First-principles data

crystal  system  functional  remark  result
4-layer stack of InSe in AbbA BccB AbbA BccB stacking  stacking order: bottom → top, anions: uppercase  rev-vdW-DF2  not checked against measurements  VBM relative to the vacuum level above -5.631 eV; E_CBM w.r.t. the vacuum above the top surface -5.037 eV
a parallel bilayer of MoS2 in AbA BcB stacking  at -1% biaxial strain, sites lettered from the bottom, anions in capitals  DFT (LDA)  not checked against measurements  VBM relative to the vacuum level above -5.735 eV; E_CBM w.r.t. the vacuum above the top surface -4.502 eV
8-layer stack of BN in Ab Bc Ca Ab Bc Ca Ab Bc stacking  stacking order: bottom → top, anions: uppercase  optB86b-vdW  not checked against measurements  VBM relative to the vacuum level above -4.990 eV; E_CBM w.r.t. the vacuum above the top surface -1.556 eV
WSe2 (5 ML, AbA BcB AbA BaB AcA stacking)  stacking order: bottom → top, anions: uppercase  rev-vdW-DF2  not checked against measurements  VBM relative to the vacuum level above -5.123 eV; E_CBM w.r.t. the vacuum above the top surface -4.077 eV
WS2 (5 ML, AbA BcB AbA CaC AcA stacking)  stacking order: bottom → top, anions: uppercase  rev-vdW-DF2 with spin-orbit coupling  not checked against measurements  Γ-point valence band edge referenced to the upper vacuum level -5.281 eV; fraction of the VBM probability density in layer 1 from the bottom 10 %; fraction of the VBM probability density in layer 2 from the bottom 42 %; fraction of the VBM probability density in layer 3 from the bottom 35 %; fraction of the VBM probability density in layer 4 from the bottom 11 %; fraction of the VBM probability density in layer 5 from the bottom 1 %
SnS-structured monolayer GeS  under -1% biaxial strain, relaxed from a polar initial structure  PBEsol with spin-orbit coupling  not checked against measurements  valence band maximum relative to the vacuum above (at 0.80 of the way from Γ to X) -4.441 eV; conduction band edge at a fraction 0.80 of the path from Γ to Y with respect to the vacuum level above the slab -3.397 eV
AbA–BcB stacking of bilayer WSSe with its S-W-Se sheets in S-to-S contact  stacking order: bottom → top, anions: uppercase  r2SCAN+rVV10  not checked against measurements  Γ-point valence band edge referenced to the upper vacuum level -4.783 eV; fraction of the VBM probability density in layer 1 from the bottom 47 %; fraction of the VBM probability density in layer 2 from the bottom 53 %; CBM at K vs. vacuum (top surface) -3.528 eV; CBM weight on layer 1 from the bottom 100 %; CBM weight on layer 2 from the bottom 0.00 %
antiparallel PtS2/H-MoTe2 heterobilayer with AbA BaC stacking (PtS2 on top)  stacking order: bottom → top, anions: uppercase, in-plane lattices: strained to match  DFT (LDA)  not checked against measurements  VBM relative to the vacuum level above -5.538 eV; E_CBM w.r.t. the vacuum above the top surface -4.827 eV
van der Waals heterostructure of monolayer ZrSe2 on polar monolayer Ga2Se3 (α-In2Se3 structure)  1×1 ZrSe2 on the tetrahedral side of a 1×1 polar layer strained to match, P toward ZrSe2  optB86b-vdW  not checked against measurements; rough, as the gap is nearly or fully closed  VBM relative to the vacuum level above -5.333 eV; E_CBM w.r.t. the vacuum above the top surface -5.334 eV
α-In2Se3-like monolayer Ga2Se3  subjected to -2% biaxial strain, after structural optimization of a polar input geometry, tetracoordinate metal beneath hexacoordinate metal  HSE06 on r2SCAN+rVV10 geometries  not checked against measurements  VBM with respect to the top-side vacuum level (at 0.28 of the way from Γ to M) -6.449 eV; M-point conduction-band minimum (CBM) measured from the upper-surface vacuum level -4.619 eV
stack of MoSe2, MoSe2 and WSe2 (bottom to top) in AbA BcB CbC stacking  stacking order: bottom → top, anions: uppercase, in-plane lattices: strained to match  optB86b-vdW  not checked against measurements  VBM relative to the vacuum level above -5.186 eV; E_CBM w.r.t. the vacuum above the top surface -4.138 eV
bilayer of α-In2Se3-type In2S3 (fourfold side down) on α-In2Se3-type In2S3 (fourfold side up) in AcBbA CbBaC stacking  stacking order: bottom → top, anions: uppercase  rev-vdW-DF2 with spin-orbit coupling  not checked against measurements; a layer's own planes slip at some shifts, so it may keep its form only by symmetry  VBM with respect to the top-side vacuum level (at 0.29 of the way from Γ to M) -7.182 eV; fraction of the VBM probability density in layer 1 from the bottom 50 %; fraction of the VBM probability density in layer 2 from the bottom 50 %; vacuum-aligned CBM at the Gamma point (top-side vacuum reference) -6.298 eV; CBM weight on layer 1 from the bottom 50 %; CBM weight on layer 2 from the bottom 50 %
1L SnS2 on 1L GaSe in parallel orientation with AbbA BcA registry  stacking order: bottom → top, anions: uppercase, in-plane lattices: strained to match  rev-vdW-DF2  not checked against measurements  VBM relative to the vacuum level above -6.128 eV; E_CBM w.r.t. the vacuum above the top surface -5.531 eV